We ran LAK with a full core hole on r2SCAN geometries on a hydroxyl's O at interstitial H (charge +1) in amorphous Ga-Zn oxide (Ga:Zn = 5:1) (remark: such values missed their lab check; a learned potential made the glass; some sites include a lasting rearrangement of the glass) and found that its mean of 33 site-resolved O K-edge NEXAFS onsets (threshold of 0.25 Mb, spectra broadened by 1 eV and calibrated to the experimental peak of ZnO) is 534.11 eV, its 33-site minimum of the O K-shell photoabsorption threshold Eth (0.25 Mb crossing, 1 eV smearing, calibrated to the experimental ZnO peak position) is 533.25 eV, its upper end of the range of oxygen K-edge onsets across 33 sites (defined at 0.25 Mb, 1 eV spectral broadening, energy axis calibrated with the measured ZnO peak) is 534.89 eV, its SD (1σ) of the O K-edge XANES onset energy over 33 sites is 0.42 eV, its O K-edge onset for O bonded to 2 Ga (σ = 0.25 Mb, 1 eV broadening, calibrated to expt. ZnO peak, avg. of 24 sites) is 534.23 eV and its average O K-edge NEXAFS onset energy (3 sites each bonded to 2 Ga and 1 Zn, 0.25 Mb cross-section criterion, 1 eV broadening, aligned using the experimental ZnO peak) is 533.55 eV. When a C atom (bonded to 3 H and C; one of 2 alike) of intact adsorbed HNEt2 on O-precovered Ru(0001) (0.25 ML, hcp sites, 2×2) (adsorbate coverage of 0.99 per nm²) is calculated with r2SCAN ΔSCF on r2SCAN+rVV10 geometries (remark: not checked against measurements), the initial-state part of the C 1s shift (relative to C bonded to 3 H and C in gaseous HNEt2, after adding the adsorbate-free surface's work function) is 1.19 eV. When O trapped at a vacancy of P in MoP (P-6m2, No. 187) (O coordination: 3 Mo, incl. E_f(V_P) vs. elemental P, O source: H2O, H2 released) is calculated with r²SCAN (remark: not checked against measurements), the solution energy without ZPE correction is 3.18 eV and the ZPE-corrected solution energy is 2.96 eV. We ran PBEsol on r2SCAN geometries on dissolved Cd in RhAl (Pm-3m, No. 221) (chemical potentials bounded by the elemental phases or spontaneous vacancy formation, competing compounds not considered) (remark: the same calculation in r2SCAN missed its lab check; may not be converged with the cell's size; this route is in doubt) and found that its Q (V_Rh mechanism, equilibrium, Rh-rich, from the most stable site) is 9.04 eV and its equilibrium activation energy Q for diffusion via Rh vacancies in the Al-rich limit, measured from its lowest-energy site is 3.26 eV. When Hf on Al's site next to interstitial H in θ-Al2O3 (C2/m) (charge -1, spin 1/2, on the Al site with 6 O at a mean 1.93 Å, about Cs symmetry, nucleus: H with 2 Al at 1.77 Å and 1 Hf at 1.96 Å, part of the defect, 1.96 Å from the atom with the most spin) is calculated with HSE06, the isotropic ¹H HFCC a_iso is -24.5 MHz, the ¹H dipolar hyperfine coupling T (A∥ = a_iso + 2T) is 7.83 MHz, the net spin within the atom's Voronoi cell is 0.107 electrons, the PAW-sphere s spin population of the atom is -0.006 electrons and the local p-channel spin population (PAW-sphere projection) is 0.003 electrons. We ran r2SCAN on r2SCAN+rVV10 geometries on a Cl atom (bonded to Mo; one of 2 alike) of intact adsorbed MoO2Cl2 on amorphous HfO2 with a surface fluorine density of 6.7 nm⁻² (adsorbate coverage of 0.84 per nm²) (remark: one small patch, and a learned potential made the glass; the surface is metastable, as it has a lower form; at best metastable, as a reacted form is lower) and found that its Bader atomic charge q(Cl) in the electronic ground state is -0.42 e and its initial-state Cl 2p3/2 CLS range over like atoms (max − min) is 0.17 eV. We ran r²SCAN on a defect pair of a Cl-for-C substitution and H at an interstitial site in 4H-SiC (C(h) site, total magnetization 1 μ_B (q = +1) and 0 μ_B (q = 0), metastable structure at q = +1) (remark: depends on the cell's size; such values missed their lab check) and found that its PL FWHM (0 K, hole capture, initial charge 0) is 0.44 eV. We ran rev-vdW-DF2 on the band of the umbrella of CH3 bonded to O (2 modes per cell) at the reacting site after the step O-Hf(OMe)3* + H2O → O-Hf(OH)(OMe)2* + MeOH (earlier: Hf(OMe)4 monomer binds at O-H and loses OMe as MeOH) on hydroxylated α-cristobalite SiO2(101) (single silanols, 4.9 OH/nm²) (1.6 nm² surface cell) (remark: such values missed their lab check in r2SCAN+rVV10; the product may have lower forms) and found that its intensity-weighted band center in the harmonic approximation is 1429 cm⁻¹. We ran harmonic transition-state theory on RPBE//rev-vdW-DF2 on cleavage of SiHCl3* into SiCl3* + H* on a TaSi2(10-12) slab terminated by Si and pre-covered by 7.9 CH3O per nm² (supercell area of 1.53 nm²) (remark: the surface itself rearranges; the layer rearranges into a lower form than its reference; an adsorbed state may be short-lived; the layer has a lower arrangement that the search missed; counts from the reactant's rearranged layer; the search may have missed a lower arrangement of the layer; may include a further rebuilding of the surface; the barrier may be too low, as DFT didn't follow the whole path; may be too fast, as any rise to the separated fragments isn't counted; the reactant is unbound in this method, so this means little) and found that its log10 kf(200 °C) in s⁻¹ is 3.2, its log10 kf(300 °C) in s⁻¹ is 4.9 and its log10 kf(400 °C) in s⁻¹ is 6.1. When iPrOH adsorbed on bare hexagonal La2O3(0001) (molecular adsorption, coverage 0.83 nm⁻²) is calculated with RPBE-D3//r2SCAN+rVV10, the adsorbate binding energy Eb (more negative = stronger binding) is -0.73 eV. We ran TASK on r2SCAN geometries on MgZnO2 (Pmc21) with Ta on 6.25% of the Mg sites (1.3×10²¹ cm⁻³) (ordered alloy, periodic array of neutral dopants, at the undoped r2SCAN lattice, site symmetry 1, no spin-orbit coupling) (remark: not checked against measurements; another form is close in energy, and other methods may prefer it) and found that its calculated mean energy of the Ta d level in the gap (above the valence band edge) is 2.36 eV, its calculated bottom of the Ta d level in the gap (above the valence band edge) is 2.21 eV, its calculated top of the Ta d level in the gap (above the valence band edge) is 2.39 eV, its filling of the Ta d level in the gap is 100 % and its share on Ta of the Ta d level in the gap is 32 %. When a recoiling Al atom in AlF3 (α-AlF3 (176 atoms, 0 K), recoil from a site with 6 F neighbours, about 3° from [10-10], 40° from the closest bond, line passing 1.1 Å from the F atom 1.4 Å along the path) is calculated with r2SCAN molecular dynamics (remark: not checked against measurements; a lower window of damage may have been missed; there may be one vacancy fewer), the displacement threshold energy Ed for creating a Frenkel pair of any atom is 77.5 eV.